Crystal	Symmetry	System	Method	Electron affinity χ [eV]
KBH4	P42/nmc	(001) surface, 16.3 Å film	PBEsol	0.93